formula & case & theory & remark & result \\
\hline
hydrogenated amorphous carbon (a-C:H) with 36% H (modelled as C96H54) & reaction C=C + HCl → C(Cl)-CH of one molecule with one C=C bond, at one 1.37 Å bond picked for a low product, with the attacked C bonded to 1 H and 2 C, and the double bond's other C to 3 C at angles of 108° and 127° to the bond & r2SCAN+rVV10 & the glass is a bond-switching model; the highest of 2 saddles & calculated Γ-point band gap of the cell at the transition state 2.08 eV \\
TiO2 (amorphous) & reaction Ti-O + H2S → Ti-SH + H-O of one molecule with one Ti-O bond, at a typical 1.96 Å bond making Ti–O–Ti angles of 99° and 102°, target Ti bonded to 6 O, leaving O to 3 Ti & r2SCAN+rVV10 & a learned potential made the glass & calculated supercell bandgap at the Γ point prior to insertion of the molecule 3.00 eV; calculated HOMO–LUMO gap of the reactant-complex cell at Γ 2.45 eV \\
Si30B8O72 model of borosilicate glass with four B for every 15 Si & reaction Si-O + H2 → Si-H + H-O of one molecule with one Si-O bond, at one 1.63 Å bond picked for a low transition state and for a low product, with the attacked Si bonded to 4 O, and the leaving O to 1 B and 1 Si at an angle of 137° to the bond & PBE0-D3(BJ) on r2SCAN+rVV10 geometries & the glass is a bond-switching model & calculated supercell bandgap at the Γ point prior to insertion of the molecule 8.28 eV; calculated HOMO–LUMO gap of the reactant-complex cell at Γ 8.31 eV; calculated Γ-point band gap of the cell at the transition state 8.05 eV; calculated supercell band gap at Γ in the product state 8.39 eV \\
Nb2O5 (amorphous) & reaction Nb-O + NH3 → Nb-NH2 + H-O of one molecule with one Nb-O bond, one representative site, d(Nb–O) = 2.05 Å, ∠Nb–O–Nb = 110°, attacked Nb bound to 7 O, leaving O to 2 Nb & PBE0-D3(BJ) on r2SCAN+rVV10 geometries & a learned potential made the glass & calculated supercell bandgap at the Γ point prior to insertion of the molecule 4.86 eV; calculated HOMO–LUMO gap of the reactant-complex cell at Γ 4.91 eV \\
La2Hf2O7 (amorphous) & reaction Hf-O + NH3 → Hf-NH2 + H-O of one molecule with one Hf-O bond, one reaction site chosen for a low transition state: 2.03 Å bond, attacked Hf 6-fold coordinated by O, leaving O linked to 1 Hf and 3 La, making angles of 87°, 95° and 96° with the bond & PBE0-D3(BJ) on r2SCAN+rVV10 geometries & a learned potential made the glass & calculated supercell bandgap at the Γ point prior to insertion of the molecule 6.05 eV \\
InGaZnO4 (amorphous) & reaction Ga-O + HBr → Ga-Br + H-O of one molecule with one Ga-O bond, one representative site: d(Ga–O) = 1.84 Å, attacked Ga neighbors 4 O, leaving O neighbors 2 Ga + 1 Zn, ∠Ga–O–X = 118°, 122° from this bond & PBE0-D3(BJ) on r2SCAN+rVV10 geometries & a learned potential made the glass; the molecule falls apart with no barrier; the attacked bond doesn't fully break & calculated supercell band gap at Γ in the product state 3.15 eV \\
La2Si2O7 (amorphous) & reaction La-O + H2 → La-H + H-O of one molecule with one La-O bond, single reaction site chosen for low E_TS and low E_product, 2.36 Å bond, first shell of attacked La: 7 O, of leaving O: 3 La, θ at O = 109° and 110° relative to the bond & PBE0-D3(BJ) on r2SCAN+rVV10 geometries & a learned potential made the glass; the attacked bond doesn't fully break & calculated Γ-point band gap of the cell at the transition state 6.31 eV; calculated supercell band gap at Γ in the product state 5.88 eV \\
Ga2O3 (amorphous) & reaction Ga-O + HCl → Ga-Cl + H-O of one molecule with one Ga-O bond, for cleavage of one 1.84 Å bond selected for a low transition-state energy, where the attacked Ga has 4 O neighbors and the departing O has 3 Ga neighbors, with angles of 94° and 118° to the bond at that O & PBE0-D3(BJ) on r2SCAN+rVV10 geometries & a learned potential made the glass; the molecule splits at another bond first; the attacked bond doesn't fully break & calculated supercell band gap at Γ in the product state 4.55 eV \\
Hf2Si2O5N2 (amorphous) & reaction Hf-O + NH3 → Hf-NH2 + H-O of one molecule with one Hf-O bond, one reaction site selected for a low transition state, bond length 2.24 Å, 6 O on the attacked Hf, 1 Si and 2 Hf on the leaving O, angles to that bond at O of 98° and 142° & r2SCAN+rVV10 & a learned potential made the glass & calculated supercell bandgap at the Γ point prior to insertion of the molecule 3.14 eV; calculated HOMO–LUMO gap of the reactant-complex cell at Γ 3.34 eV; calculated Γ-point band gap of the cell at the transition state 3.44 eV; calculated supercell band gap at Γ in the product state 3.53 eV \\
Al3O3N (amorphous) & reaction Al-N + NH3 → Al-NH2 + H-N of one molecule with one Al-N bond, one typical bond, r(Al–N) = 2.04 Å, CN(attacked Al) = 4 O + 1 N, CN(leaving N) = 4 Al, θ at N = 108°, 117°, 124° relative to the bond & PBE0-D3(BJ) on r2SCAN+rVV10 geometries & a learned potential made the glass & calculated supercell bandgap at the Γ point prior to insertion of the molecule 5.47 eV \\
ZnSnO3 (amorphous) & reaction Zn-O + HCl → Zn-Cl + H-O of one molecule with one Zn-O bond, local environment of one typical 1.93 Å bond: 4 O around the attacked Zn, 3 Zn and 1 Sn around the departing O, with angles of 110°, 119° and 126° to the bond at the latter & PBE0-D3(BJ) on r2SCAN+rVV10 geometries & a learned potential made the glass; the molecule falls apart with no barrier; the attacked bond doesn't fully break & calculated supercell band gap at Γ in the product state 2.98 eV \\
silicon-rich amorphous SiN:H containing 13 at.% hydrogen (modeled as Si52N56H16) & reaction Si-H + HBr → Si-Br + H2 of one molecule with one Si-H bond, one typical site, r(Si–H) = 1.49 Å, CN of attacked Si = 2 H + 2 N, CN of leaving H = 1 Si & PBE0-D3(BJ) on r2SCAN+rVV10 geometries & the glass is a bond-switching model & calculated supercell bandgap at the Γ point prior to insertion of the molecule 3.99 eV; calculated HOMO–LUMO gap of the reactant-complex cell at Γ 4.01 eV; calculated Γ-point band gap of the cell at the transition state 3.98 eV; calculated supercell band gap at Γ in the product state 3.96 eV \\
SiO2 glass with six Si atoms per OH group (represented by Si36O75H6) & reaction Si-O + H2S → Si-SH + H-O of one molecule with one Si-O bond, one bond selected for low E_TS, r = 1.61 Å, CN(attacked Si) = 4 O, CN(leaving O) = 2 Si, θ(Si–O–Si) = 140° & PBE0-D3(BJ) on r2SCAN+rVV10 geometries & the glass is a bond-switching model; the highest of 2 saddles & calculated Γ-point band gap of the cell at the transition state 6.39 eV \\
phosphosilicate glass with one P to eight Si (modelled as Si32P4O74) & reaction P=O + H2 → P(H)-OH of one molecule with one P=O bond, at one 1.45 Å bond picked as typical, with the attacked P bonded to O at 1.45, O at 1.57, O at 1.57 and O at 1.58 Å, and the double bond's O to 1 P & PBE0-D3(BJ) on r2SCAN+rVV10 geometries & the glass is a bond-switching model & calculated supercell bandgap at the Γ point prior to insertion of the molecule 7.93 eV; calculated HOMO–LUMO gap of the reactant-complex cell at Γ 7.99 eV; calculated Γ-point band gap of the cell at the transition state 6.52 eV; calculated supercell band gap at Γ in the product state 7.75 eV \\
amorphous HfAl2O5 & reaction Hf-O + H2 → Hf-H + H-O of one molecule with one Hf-O bond, at one 1.93 Å bond picked for a low transition state, with the attacked Hf bonded to 7 O, and the leaving O to 2 Hf at an angle of 150° to the bond & PBE0-D3(BJ) on r2SCAN+rVV10 geometries & a learned potential made the glass & calculated supercell bandgap at the Γ point prior to insertion of the molecule 6.57 eV; calculated HOMO–LUMO gap of the reactant-complex cell at Γ 6.53 eV \\
As2Se3 (amorphous) & reaction As-Se + HF → As-F + H-Se of one molecule with one As-Se bond, one representative site, d(As–Se) = 2.4 Å, ∠As–Se–As = 100°, attacked As bound to 3 Se, leaving Se to 2 As & PBE0-D3(BJ) on r2SCAN+rVV10 geometries & a learned potential made the glass; the highest of 2 saddles & calculated Γ-point band gap of the cell at the transition state 2.46 eV \\
La2O3 (amorphous) & reaction La-O + H2O → La-OH + H-O of one molecule with one La-O bond, one representative bond of length 2.35 Å between the attacked La (bound to 6 O) and the departing O (bound to 4 La, at 92°, 100° and 159° to the bond) & PBE0-D3(BJ) on r2SCAN+rVV10 geometries & a learned potential made the glass; the molecule splits at another bond first; the attacked bond doesn't fully break & calculated supercell band gap at Γ in the product state 5.66 eV \\
amorphous ZrO2 & reaction Zr-O + HBr → Zr-Br + H-O of one molecule with one Zr-O bond, at one 2.05 Å bond picked as typical, with the attacked Zr bonded to 7 O, and the leaving O to 3 Zr at angles of 98° and 140° to the bond & PBE0-D3(BJ) on r2SCAN+rVV10 geometries & a learned potential made the glass & calculated supercell bandgap at the Γ point prior to insertion of the molecule 5.95 eV \\
amorphous WO3 & reaction W-O + HF → W-F + H-O of one molecule with one W-O bond, at one 1.69 Å bond picked as typical, with the attacked W bonded to 6 O, and the leaving O to 1 W & PBE0-D3(BJ) on r2SCAN+rVV10 geometries & a learned potential made the glass; its cells are open ones, with large voids; the attacked bond doesn't fully break & calculated Γ-point band gap of the cell at the transition state 4.33 eV; calculated supercell band gap at Γ in the product state 4.33 eV \\
Si40C44H60 model of a-SiC:H at 42 at% H & reaction Si-C + HCl → Si-Cl + H-C of one molecule with one Si-C bond, one typical bond, r(Si–C) = 1.95 Å, CN(attacked Si) = 1 H + 3 C, CN(leaving C) = 4 Si, θ at C = 108°, 109°, 110° relative to the bond & PBE0-D3(BJ) on r2SCAN+rVV10 geometries & the glass is a bond-switching model & calculated supercell bandgap at the Γ point prior to insertion of the molecule 4.47 eV; calculated HOMO–LUMO gap of the reactant-complex cell at Γ 4.45 eV; calculated supercell band gap at Γ in the product state 4.47 eV \\
amorphous SiOCN network in which 11% of the atoms are hydrogen (simulation cell Si40O40N18C10H14) & reaction Si-O + HBr → Si-Br + H-O of one molecule with one Si-O bond, one representative site, d(Si–O) = 1.64 Å, ∠Si–O–Si = 120°, attacked Si bound to 2 O + 2 C, leaving O to 2 Si & PBE0-D3(BJ) on r2SCAN+rVV10 geometries & the glass is a bond-switching model; a higher saddle may lie on the way & calculated Γ-point band gap of the cell at the transition state 5.85 eV \\
LaAlO3 (amorphous) & reaction Al-O + HCl → Al-Cl + H-O of one molecule with one Al-O bond, one representative site: d(Al–O) = 1.79 Å, attacked Al neighbors 4 O, leaving O neighbors 2 Al + 1 La, ∠Al–O–X = 93°, 126° from this bond & PBE0-D3(BJ) on r2SCAN+rVV10 geometries & a learned potential made the glass & calculated supercell bandgap at the Γ point prior to insertion of the molecule 6.00 eV \\
amorphous SiBCN with 8% H (modelled as Si28B24N54C8H10) & reaction Si-C + CH3OH → Si-OCH3 + H-C of one molecule with one Si-C bond, at one 1.9 Å bond picked as typical, with the attacked Si bonded to 3 N and 1 C, and the leaving C to 2 B and 2 Si at angles of 99°, 107° and 119° to the bond & PBE0-D3(BJ) on r2SCAN+rVV10 geometries & the glass is a bond-switching model; this glass's gap and easiest reactions may be those of defects; the highest of 2 saddles & calculated Γ-point band gap of the cell at the transition state 4.04 eV \\
glassy SiO_x at x = 1.75 (Si40O70 structural model) & reaction Si-Si + HCl → Si-Cl + H-Si of one molecule with one Si-Si bond, single reaction site chosen for low E_TS, 2.35 Å bond, first shell of attacked Si: 3 O and 1 Si, of leaving Si: 3 O and 1 Si, θ at the leaving atom = 102°, 103° and 132° relative to the bond & PBE0-D3(BJ) on r2SCAN+rVV10 geometries & the glass is a bond-switching model & calculated supercell bandgap at the Γ point prior to insertion of the molecule 6.37 eV; calculated HOMO–LUMO gap of the reactant-complex cell at Γ 6.36 eV; calculated supercell band gap at Γ in the product state 6.42 eV \\